DFT results

According to GGA-PBEsol, the band of the umbrella of GeH3 bonded to Ge (one mode per cell) at the reacting site before the step GeH3* → GeH* + H2(g) (at two bonded surface atoms (Ge-GeH3 and Ge-H)) on Si(110) slab with H atoms on the remaining surface sites (cell area 1.3 nm²) (remark: not checked against measurements) has an IR intensity per cell with the field normal to the surface of 76 km/mol.

According to HSE06-D3(BJ), the band of the symmetric N-H stretch of weakly hydrogen-bonded NH2 bonded to Si (the lower in wavenumber of 2 such; 4 modes per cell) at the reacting site before the step N-H* + HfCl4 → N-HfCl3* + HCl on α-cristobalite SiO2(101) with 4.9 NH2 per nm² (1.6 nm² cell) (remark: not checked against measurements; one of several forms of this termination) has an IR intensity per cell with the field normal to the surface of 23 km/mol.

According to GGA-PBEsol, the band of the Ge-H stretch of GeH bonded to three Ge (one mode per cell) at the reacting site before the step SiH2Cl2(g) → SiHCl2* + H* (at two bonded surface atoms (bare Ge and bare Ge)) on otherwise H-covered Ge(110) (1.4 nm² cell) (remark: not checked against measurements) has an IR intensity per cell with the field normal to the surface of 15 km/mol.

At the r2SCAN+rVV10 level, the band of the antisymmetric Si-N stretch of N bonded to Hf and two Si (mixed with the Hf-N stretch of N bonded to Hf and two Si; one mode per cell) at the reacting site after the step Hf(NEtMe)4 → Hf(NEtMe)3* + NEtMe* on bare β-Si3N4(0001) (1.5 nm² cell) (remark: not checked against measurements; the product may have lower forms) shows an IR intensity per cell with the field normal to the surface of 85 km/mol.

According to GGA-PBEsol, the band of the bend of OH bonded to two Hf (the highest in wavenumber of 3 such; one mode per cell) at the reacting site after the step O-H* + SiMe3(NMe2) → O-SiMe3* + HNMe2 on hydroxylated m-HfO2(001) with 7.6 bridging OH/nm² (cell area 1.1 nm²) (remark: not checked against measurements; the product may have lower forms) has an IR intensity per cell with the field normal to the surface of 0.2 km/mol.

According to GGA-PBEsol, the band of the Si-O stretch of OH bonded to Si (mixed with the motion of the slab's own bonds; bend of OH bonded to Si; the higher in wavenumber of 2 such; one mode per cell) on Si0.5Ge0.5(100), with OH on each dimer's Si and H on its Ge, on alternate sides of the row (cell area 1.2 nm²) (remark: not checked against measurements; one random arrangement of the alloy) has an IR intensity per cell with the field normal to the surface of 0.2 km/mol.

At the GGA-PBEsol level, the band of the N-H stretch of weakly hydrogen-bonded NH bonded to three Al (one mode per cell) at the reacting site before the step N-H* + Hf(NEtMe)4 → N-Hf(NEtMe)3* + HNEtMe on (NH2 + H)/AlN(10-10) at full coverage (one NH2 atop each surface Al, one H atop each surface N) (cell area 0.9 nm²) (remark: not checked against measurements) shows an IR intensity per cell with the field normal to the surface of 23 km/mol.